First-principles data

With DFT-LDA, we obtain for C$_{22}$H$_{14}$N$_{2}$ [P2$_{1}$/c, #14] a theoretical smallest direct gap of 1.985 eV.
With BEEF-vdW, we obtain for PtHfS$_{3}$Te [P3m1, #156] (in the unit cell of TiPtS$_{3}$Te) a theoretical smallest direct gap of 0.949 eV.
With DD-r2SCANH, we obtain for C$_{10}$H$_{18}$Br$_{2}$Sb$_{4}$Te$_{2}$Sn [P$\bar{1}$, #2] a theoretical smallest direct gap of 2.060 eV.
Calculations on MgS2 [R-3m] with r²SCAN yield a theoretical smallest direct gap of 1.476 eV.
Calculations on CdSnZn2Te4 [I-4] (-0.75% biaxial strain in the (001) plane) with HSE yield a theoretical smallest direct gap of 1.803 eV, an energy relative to the unstrained cell of 0.522 meV/atom and a mean in-plane stress, positive in tension of -0.271 GPa.
With evGW@r2SCAN, we obtain for Cd$_{3}$LiKO$_{4}$ [Cm, #8] a theoretical smallest direct gap of 2.200 eV.
Calculations on CdAl2O4 [P-42m] with PBEsol+D3 yield a theoretical smallest direct gap of 2.436 eV.
Calculations on C$_{13}$H$_{6}$S$_{12}$ [P$\bar{1}$, #2] with HSE06+D3 yield a theoretical smallest direct gap of 2.154 eV and a hole mass (harmonic mean over directions) of 1.321 m_e.
With evGW0@r2SCAN, we obtain for Al$_{2}$Ag$_{2}$S$_{3}$Te [C2, #5] (+1.6% [001] uniaxial strain, lateral dimensions fixed) a theoretical smallest direct gap of 2.909 eV.
With r²SCAN, we obtain for BiNaK$_{2}$ [P6$_{3}$/mmc, #194] a theoretical smallest direct gap of 0.388 eV.
With HSE, we obtain for dialuminum tritelluride (Al$_{2}$Te$_{3}$) [I4$_{1}$md, #109] a theoretical smallest direct gap of 2.664 eV. In experiments on Al2Te3 (hexagonal, P63mc), the band gap is 2.2 eV.
Calculations on Sr2TaNbN2O4 [P4cc] (at 2.5 GPa) with DD-RSH-CAM yield a theoretical smallest direct gap of 3.373 eV.
Calculations on Al$_{3}$BAs$_{3}$Sb [Amm2, #38] (-3% [001] uniaxial strain) with r2SCANh yield a theoretical smallest direct gap of 1.452 eV.
Calculations on PbTiBa$_{2}$O$_{6}$ [P4/mmm, #123] with HSE yield a theoretical smallest direct gap of 1.414 eV.
Calculations on C8H4N2 [P21/c] with HSE06+D3 yield a theoretical smallest direct gap of 4.346 eV.
With M08-SO, we obtain for SnCdSi$_{2}$O$_{7}$ [C2, #5] a theoretical smallest direct gap of 8.123 eV and a median energy of the optical transitions of 16.60 eV.
Calculations on ordered Fe$_{2}$Si$_{1.5}$Ge$_{1.5}$ [C222, #21] with HSEsol yield a theoretical smallest direct gap of 0.756 eV.
With HSE12, we obtain for C10H6Se2 [P-1] (at 0.5 GPa) a theoretical smallest direct gap of 3.333 eV.
With WC, we obtain for AuRbSe [Cmcm, #63] a theoretical smallest direct gap of 1.949 eV.
Calculations on S$_{2}$As$_{2}$O$_{9}$ [P2$_{1}$/c, #14] (at a pressure of 1.5 GPa) with HSE12 yield a theoretical smallest direct gap of 6.568 eV and a hole mass (harmonic mean over directions) of 1.864 m_e.
With DFT-LDA, we obtain for HgCa$_{2}$O$_{3}$ [Immm, #71] a theoretical smallest direct gap of 1.424 eV.
Calculations on XeC$_{2}$O$_{4}$F$_{2}$ [C2/m, #12] (at a pressure of 6 GPa) with DD-RSH-CAM yield a theoretical smallest direct gap of 7.067 eV.
With DFT-LDA, we obtain for C4Br6 [C2/m] a theoretical smallest direct gap of 3.017 eV.
With HSE, we obtain for SnTiSr$_{3}$O$_{7}$ [I4mm, #107] a theoretical smallest direct gap of 3.863 eV and a hole mass (harmonic mean over directions) of 1.411 m_e.